Simulation summary

At the PBEsol level, the ordered GaP0.2As0.4Sb0.4(11-20) surface [#160] (4.1 Å slab) shows an electron affinity of 3.8 eV.
At the r2SCAN level, neutral Va_Ga (site 1 of 2) in BiGa2Se4 [#126] (supercell size: 28 atoms, reference: pure elements) (remark: doubtful: the cell's symmetry or starting geometry may have kept it from a lower structure) shows a defect formation energy of 4.8 eV.